Simulation summary

r2SCAN+rVV10 with dielectric-dependent hybrid r2SCAN band edges run on chalcopyrite magnesium germanium arsenide (001) on a cubic indium phosphide (100) substrate (remark: not checked against measurements) finished: valence band lineup (film measured from the substrate) = 0.20 eV, conduction band lineup (film measured from the substrate) = 0.35 eV
r2SCAN+rVV10 with HSE06 band edges run on F-43m InSb(110) on R-3m Ba3V2O8(01-12) finished: valence band lineup (film measured from the substrate) = 3.49 eV, conduction band lineup (film measured from the substrate) = -1.76 eV
r2SCAN+rVV10 with HSE06 band edges run on R-3m NaN3(01-12) on I4/mmm SrO2(001) finished: valence band lineup (film measured from the substrate) = -0.23 eV, conduction band lineup (film measured from the substrate) = 0.30 eV
hybrid DFT (HSE06) run on I-42d ZnSnAs2(110) on F-43m CuBr(110) (remark: not checked against measurements) finished: valence band lineup (film measured from the substrate) = 0.48 eV, conduction band lineup (film measured from the substrate) = -1.04 eV
r2SCAN+rVV10 with HSE06 band edges run on orthorhombic disilicon dinitride oxide (110) on a hexagonal gallium nitride (10-10) substrate finished: valence band lineup (film measured from the substrate) = -0.28 eV, conduction band lineup (film measured from the substrate) = 3.17 eV
r2SCAN+rVV10 run on cubic aluminum arsenide (110) on a tetragonal AlInAs2(100) [zincblende (110)] substrate, coincidence cell 3 (remark: this method missed its lab check) finished: valence band lineup (film measured from the substrate) = -0.43 eV, conduction band lineup (film measured from the substrate) = 0.11 eV
r2SCAN+rVV10 with HSE06 band edges run on tetragonal tin dioxide (100) on an orthorhombic Cs2P3(001) substrate finished: valence band lineup (film measured from the substrate) = -2.97 eV, conduction band lineup (film measured from the substrate) = -1.51 eV
r2SCAN+rVV10 with HSE06 band edges run on cubic rubidium selenide (110) on a rhombohedral barium titanate (11-20) substrate finished: valence band lineup (film measured from the substrate) = 1.86 eV, conduction band lineup (film measured from the substrate) = 0.83 eV
r2SCAN+rVV10 with HSE06 band edges run on R3m GeTe(11-20) on Cm B4C(010) finished: valence band lineup (film measured from the substrate) = 1.61 eV, conduction band lineup (film measured from the substrate) = -1.47 eV
r2SCAN+rVV10 with HSE06 band edges run on monoclinic titanium trisulfide (001) on an indium monoselenide (0001) (P63/mmc) substrate finished: valence band lineup (film measured from the substrate) = -0.26 eV, conduction band lineup (film measured from the substrate) = -0.30 eV
r2SCAN+rVV10 with HSE06 band edges run on I41/amd ScVO4(110) on Pnma LaInO3(110) finished: valence band lineup (film measured from the substrate) = -1.19 eV, conduction band lineup (film measured from the substrate) = -1.40 eV
r2SCAN+rVV10 with HSE06 band edges run on tetragonal hafnium oxide (101) on a rhombohedral RbNdS2(0001) substrate (remark: 4f levels left out) finished: valence band lineup (film measured from the substrate) = -5.46 eV, conduction band lineup (film measured from the substrate) = -2.23 eV